First-principles data

Compound & Space group & Case & Functional & Remark & ¹⁷O nuclear quadrupole coupling e²Qq/h [MHz] & Voronoi spin population of the atom [electrons] \\
\hline
monoclinic hafnium oxide & No. 14 & F–In complex (F$_{\mathrm{O}}$–In$_{\mathrm{Hf}}$), charge -1, spin 1/2, on the O site with 3 Hf at a mean 2.08 Å, about C1 symmetry, nucleus: O with 2 Hf at 1.97 to 2.06 Å and 1 In at 2.16 Å, 2.16 Å from the atom with the most spin & r2SCAN on HSE06 geometries & this charge is never the stable one & -1.51 & 0.049 \\